Q: What does r²SCAN+rVV10 with HSE06 band edges give for P6/mmm LaGa2(10-12) on F-43m ErNiSb(110) (remark: this method failed a lab check: a barrier's change between two metals on one substrate; 4f levels left out)?
A: The electron barrier is 0.173 eV and the hole barrier is 0.225 eV.